Computed values

r2SCAN with HSE06 band edges predicts that a F_O center in CuMgVO4 in Cmcm (on the 8g position, fractional coordinates 0.25, 0.02, 0.25) (remark: further charges may be stable) has an emission FWHM at 300 K for hole capture in charge state 0 of 0.46 eV. r2SCAN with HSE06 band edges gives a V_Ba center in barium zinc niobium oxide (Ba3ZnNb2O9) in P-3m1 (Wyckoff position 2d (1/3, 2/3, 0.34), most favorable growth conditions for the defect) (remark: further charges may be stable) a defect formation energy ΔHD,q (q = +4, EF = EV) of 0.35 eV, a defect formation energy ΔHD,q (q = +3, EF = EV) of 0.69 eV, a defect formation energy ΔHD,q (q = +2, EF = EV) of 1.63 eV, a defect formation energy ΔHD,q (q = +1, EF = EV) of 2.89 eV, a defect formation energy ΔHD,q (q = 0, EF = EV) of 3.80 eV and a defect formation energy ΔHD,q (q = -2, EF = EV) of 5.32 eV. r2SCAN+rVV10 predicts that an AgIn3As2S2(001) slab in P-4m2 (a half layer of Ag termination above S) has a surface energy σ of 0.37 J/m2. r2SCAN with HSE06 band edges predicts that interstitial H in TbPtSb in F-43m (in the growth that favours it most) has a defect formation energy ΔHD,q (q = +1, EF = EV) of 1.53 eV and a defect formation energy ΔHD,q (q = -1, EF = EV) of 2.03 eV. HSE06 gives a Sb_Te center in ZnMoTeO6 in P21212 a (+1/-1) charge transition level above the VBM of 2.08 eV and a (+1/-1) charge transition level below the CBM of 2.05 eV. r2SCAN gives the (01-1) surface of K3NS2O6·H2O in P-1 (ending in O over 2 O) a directionally averaged tensile surface stress of 0.3 N/m. r2SCAN with HSE06 band edges predicts that O on As's site in chalcopyrite Ga2AsP in I-42d has a (+1/-1) charge transition level above the VBM of 1.07 eV and a (+1/-1) charge transition level below the CBM of 0.98 eV. r2SCAN gives the (010) facet of diiridium trisulfide (Ir2S3) in Pbcn (S termination above 2 S, from the bulk band edges) an ionization potential (IP) of 5.91 eV. HSE06 gives a V_Ba center in BaMg5Bi4 in P-3m1 an acceptor ionization energy (0/-1) of 0.00 eV, a (0/-1) charge transition level below the CBM of 0.59 eV, a (-1/-2) charge transition level above the VBM of 0.03 eV and a (-1/-2) charge transition level below the CBM of 0.56 eV. r2SCAN with HSE06 band edges predicts that Zn vacancy in La2ZnPdO6 in P21/c has a number of singly occupied orbitals in the -1 charge state of 1 and a number of singly occupied orbitals in the -2 charge state of 0.00. HSE06 gives a LiSiB6(010) slab in Cmce (Li termination above Si, from the bulk band edges) an electron affinity χ of 3.95 eV. HSE06 predicts that the (101) facet of dipotassium fluorophosphate (K2PO3F) in Pnma (F termination above F, from the bulk band edges) has an ionization potential (IP) of 7.12 eV.